DFT results

crystal & symmetry & system & method & V/N [Å³/atom] \\
\hline
TiSiO4 (titanium orthosilicate) & Cmmm, orthorhombic & biaxial ε_∥ = -0.75%, (010) plane & PET-OMat-S (machine-learned potential) & 9.2 \\